Calculated properties

HSE12s run on LiSrZnF6 (P312, no. 149), (11-20) slab, 5.1 Å thin film finished: density of states within about 0.2 eV of the Fermi level = 0.669 states/eV per atom